DFT results

| compound | case | functional | remark | d(O–La) of the new bond in the product [angstrom] |
|---|---|---|---|---|
| LaF3(0001) | ligand transfer F* + B(OCH3)3 → OCH3* + BF(OCH3)2, which hands OCH3 to a top La atom (originally bonded to 9 F), 1.33 nm² cell | r²SCAN+rVV10 | other bonds change too | 2.60 |